| compound | space group | method | remark | formation energy from the elements [eV atom⁻¹] |
|---|---|---|---|---|
| Cs2ZrCl3I3 | R3m | rSCAN | doubtful: it includes the strain energy of another functional's geometry | -1.92 |
| Mn4FeNi5 | P4/mmm | DFT-PBE | - | -0.02 |
| K2SnCSiO7 | P21/m | DFT-r2SCAN | doubtful: it includes the strain energy of another functional's geometry | -2.18 |
| CoAgC2 | Amm2 | DFT (LDA) | doubtful: it includes the strain energy of another functional's geometry | 0.84 |